DFT results

amorphous multicomponent oxide with In, Ga and Zn cations in a mole ratio of 2:1:3, Zn atom (bonded to 4 O; 2.44 Å from the defect) at an O vacancy holding one H (charge +1; as H on metal; the missing O was bonded to 2 In and 2 Zn; nearest metals In at 1.9 Å, Zn at 1.9 Å, In at 2.4 Å, Zn at 2.4 Å and Zn at 3.7 Å)
functional: DFT (r2SCAN)
remark: not checked against measurements; a learned potential made the glass; without the cell's charged background, about 0.2 eV higher per unit of positive charge; with the core hole its sign may differ
initial-state chemical shift of the Zn 1s binding energy from its mean in the defect-free film: 0.22 eV
Zn 1s binding energy shift without final-state effects, relative to the same atom in the absence of the defect: 0.28 eV

gas-phase bond fission of HfClBr₂ yielding HfBr₂ + Cl
functional: r2SCAN-D4//ωB97X-D3(BJ)
remark: not checked against measurements
BDE(0 K): 5.40 eV

oxygen-deficient ferroelectric o-phase Hf₀.₂₅Zr₀.₇₅O₂ (Pca2_1), uncompensated, O-site vacancy fraction 6.25%, fully relaxed, single Zr₂₄Hf₈O₆₀ SQS
functional: r2SCAN+rVV10
effective coordination number of Hf: 6.7
average bond distance of Hf to its bonded neighbors: 2.129 Å
effective coordination number of Zr: 6.2
average bond distance of Zr to its bonded neighbors: 2.141 Å
effective coordination number of O: 3.4
average bond distance of O to its bonded neighbors: 2.136 Å

amorphous multicomponent oxide with In, Ga and Zn cations in a mole ratio of 1:3:6, O atom (of those within 4 Å) whose 1s level changes most at interstitial H (charge -1)
functional: r2SCAN ΔSCF
remark: not checked against measurements; a learned potential made the glass; without the cell's charged background, about 0.2 eV higher per unit of positive charge; some sites include a lasting rearrangement of the glass; most sites probably have a lower form
mean shift in O 1s core-electron binding energy (ΔCEBE) across 16 sites, measured from the oxygen average in the defect-free film: -0.19 eV
O 1s BE shift vs. the defect-free film's O mean (lowest of 16 sites): -0.89 eV
O 1s BE shift vs. the defect-free film's O mean (highest of 16 sites): 0.77 eV
O 1s XPS binding energy shift from the oxygen average of the defect-free film, mean of the 3 sites coordinated to 2 Ga and 1 Zn: 0.06 eV
O 1s XPS binding energy shift from the oxygen average of the defect-free film, mean of the 5 sites coordinated to 1 Ga and 2 Zn: -0.45 eV
O 1s XPS binding energy shift from the oxygen average of the defect-free film, mean of the 3 sites coordinated to 1 Ga and 3 Zn: 0.15 eV

wurtzite GaN with Be on 12.5% of the cation sites and Hf on 12.5% of the cation sites, stress-free, one quasi-random Ga36Be6Hf6N48 cell
functional: r2SCAN+rVV10
mean BEC of N perpendicular to c: -2.67 e
mean transverse (Born) effective charge Z*T of N for displacement and polarization along c: -2.87 e

amorphous In-Ga-Zn oxide (In:Ga:Zn = 2:1:2), O atom (bonded to 3 In and 1 Zn; 2.80 Å from the defect) at interstitial H (charge -1; as a hydroxyl; nearest metals Zn at 2.6 Å, In at 2.7 Å, In at 2.7 Å, In at 2.8 Å and Zn at 3.0 Å)
functional: DFT (r2SCAN)
remark: not checked against measurements; a learned potential made the glass; metals trap two of the electrons, and in HSE06 such forms are almost never as stable as charge +1; includes a lasting rearrangement of the glass; without the cell's charged background, about 0.2 eV higher per unit of positive charge; with the core hole its sign may differ
initial-state chemical shift of the O 1s binding energy from its mean in the defect-free film: -0.43 eV
O 1s binding energy shift without final-state effects, relative to the same atom in the absence of the defect: -0.28 eV

monoclinic HfO₂ [#14], F-for-O substitution adjacent to a Ti-for-Hf substitution, lowest-energy structure taken separately for each charge
functional: hybrid DFT (HSE06)
remark: the supercell may bias an open shell's anisotropy; not checked against measurements
lowest eigenvalue of the elastic dipole tensor in charge state -1, with the Fermi level at the VBM (positive for lattice expansion): -0.5 eV
median eigenvalue of Pij for q = -1 and EF = Ev (positive = lattice expansion): 1.4 eV
largest elastic dipole eigenvalue at charge -1, Fermi energy at the valence-band maximum (positive if the lattice expands): 6.8 eV

CuCl on the Al-terminated CuAl₂(001) slab (θ phase, initial Cl adatom density 5.5 per nm²), surface cell area 1.46 nm²
functional: rev-vdW-DF2
remark: this method missed its lab check on clean surfaces; the layer rearranges into a higher form than its reference, and a lower one may exist; an adsorbed state may be short-lived
ΔΔE_ads vs. clean surface (positive = weaker binding): 0.66 eV